Simulation summary

Li₃ScC₄ (Immm); DFT (r2SCAN); net spin moment 0.00 μB per atom
K₂Nb₄O₁₁ (R3c); DFT (r2SCAN); net spin moment 0.00 μB per atom
Cs₂NaSbS₄ (C2); r2SCAN+rVV10; net spin moment 0.00 μB per atom
AlSnF₅ (Immm); DFT (r2SCAN); net spin moment 0.00 μB per atom
Li₂AgAl (F4̄3m); r2SCAN+rVV10; net spin moment 0.00 μB per atom
TaTe₄ (P4/mcc); r2SCAN+rVV10; net spin moment 0.00 μB per atom
Sr₉MgSi₁₀P₂₀ (I4̄); r2SCAN+rVV10; net spin moment 0.00 μB per atom
SnNbHTe (R3m); DFT (r2SCAN); net spin moment 0.00 μB per atom